DFT results

## Ag7Pt (Fm-3m)
DFT (r2SCAN) results
computed band gap: 0.00 eV

## MnBaKCsBr6 (P3m1)
hybrid DFT (HSE06) results
ΔEf: -1.90 eV/atom

## Ruddlesden-Popper TiSr2O4 (I4/mmm), shear strain of +0.75% between the [001] and [110] directions
PET-OMat-S (machine-learned potential) results
energy relative to the unstrained structure: 0.180 meV atom⁻¹
shearing stress (τ): 0.545 GPa

## Ga2PdY3 (P4/mmm)
DFT (r2SCAN) results
remark: without LO-TO splitting
ω_max(Γ): 181 cm-1

## Ir3ScB2 (P6/mmm)
DFT-PBEsol results
N(E) within ~0.2 eV of EF: 0.306 states/eV per atom
free-carrier plasma energy averaged over all directions: 3.932 eV
intraband plasma energy for polarisation parallel to the basal plane: 4.015 eV
Drude plasma energy ħω_p along the c axis: 3.759 eV
mean ρ0 × λ over crystal directions: 19.21 10⁻¹⁶ Ω m²
(ρλ)_ab: 22.61 10⁻¹⁶ Ω m²

## MoZr2B6 (P6/mmm)
hybrid DFT (HSE06) results
remark: doubtful: it includes the strain energy of another functional's geometry
ΔEf: -0.82 eV/atom

## RuZr2Si2 (Immm)
DFT-PBEsol results
remark: without LO-TO splitting
ω_max(Γ): 445 cm-1

## NbW2TiC4 (Pmm2)
HISS results
computed band gap: 0.00 eV

## ordered Hf0.5Zr0.5S2 (P2/m), (001) plane strained biaxially by -1.6%
HSE06+D3(BJ) results
computed lowest direct band-gap energy E_dir: 1.745 eV

## Pb3S2Se (Cmcm)
DFT-PBEsol results
remark: without LO-TO splitting
ω_max(Γ): 210 cm-1

## InBiSb2Te6 (Imm2)
optB86b-vdW results
remark: doubtful: it includes the strain energy of another functional's geometry
ΔEf: -0.09 eV/atom

## Cd2GeSiAs3P (P1)
DFT (r2SCAN) results
remark: doubtful
static k value: 14.5